hybrid DFT (HSE06) predicts that the (010) facet of PtPdIn (C2/m) (8.2 Å thick layer) has a density of states within about 0.2 eV of the Fermi energy of 0.321 states/eV per atom.
DFT (PBEsol) predicts that the (110) surface of Sr2Ca2Mg (I4/mmm) (8.8 Å film) (remark: doubtful) has a density of states within about 0.2 eV of the Fermi energy of 1.296 states/eV per atom.
DFT (PBEsol) gives the (10-10) facet of Mg2HfPt3 (P-3m1) (11.8 Å thick layer) a density of states within about 0.2 eV of the Fermi energy of 0.489 states/eV per atom.
DFT (PBEsol) predicts that the (001) facet of LaO3 (Cmcm) (10.4 Å thick layer) has a density of states within about 0.2 eV of the Fermi energy of 0.595 states/eV per atom.
hybrid DFT (HSE06) predicts that TiIr2RhAl4 (R-3m) (remark: not the ground state) has a density of states within about 0.2 eV of the Fermi energy of 0.259 states/eV per atom, an electron spin polarization in an energy window around EF of 56.87 % and a maximum local spin moment of 1.197 μ_B.
DFT (r2SCAN) gives the (001) facet of Ti2Rh (Cmcm) (6.5 Å thick layer) a density of states within about 0.2 eV of the Fermi energy of 1.287 states/eV per atom.
optB88-vdW gives the (101) facet of Ti4WGe3 (I4/mcm) (6.8 Å thick layer) a density of states within about 0.2 eV of the Fermi energy of 1.063 states/eV per atom.
DFT (PBEsol) gives the (001) surface of CuIn4 (P4/nbm) (11.5 Å film) a density of states within about 0.2 eV of the Fermi energy of 0.489 states/eV per atom.
DFT (PBEsol) gives PdNi2Al3 (P4/mmm) a density of states within about 0.2 eV of the Fermi energy of 0.393 states/eV per atom.
DFT (PBEsol) predicts that the (110) facet of L10 PtHg (8.4 Å thick layer) has a density of states within about 0.2 eV of the Fermi energy of 0.379 states/eV per atom.
DFT (r2SCAN) gives the (100) facet of TiNb2Ge2 (P4/mbm) (13.5 Å thick layer) a density of states within about 0.2 eV of the Fermi energy of 0.605 states/eV per atom.
DFT (PBEsol) predicts that the (101) facet of VMo4GeSi2 (I4/mcm) (8.6 Å thick layer) has a density of states within about 0.2 eV of the Fermi energy of 0.785 states/eV per atom.